Calculated properties

O diffusion along the Σ7 (321)[-111] symmetric tilt grain boundary in bcc Mo
functional: r2SCAN meta-GGA
remark: this method missed its lab check
Em(O_i) along [-111]: 0.46 eV
Em(O_i) along [1-45]: 2.52 eV